Calculations on a (110) film of ScAu2In (about 7 Å thick, with Pd for the outermost Au) with AM05 yield a work function φ of 3.7 eV.
Calculations on a two-dimensional structure of IrAsI (#156) (1-layer slab) with optB88-vdW yield an energy of cleavage of 0.6 J/m2.
With DFT (PBE), we obtain for a sheet of GaS (under +1.2% of biaxial strain in its plane) a computed widest band gap in the vicinity of the Fermi level of 2.023 eV and a computed highest occupied to lowest unoccupied eigenvalue gap of 2.023 eV.
With DFT (PBEsol), we obtain for LaRhSb (P-62m) a D(E) averaged from about 0.4 eV below to about 0.4 eV above EF of 0.456 states/eV per atom.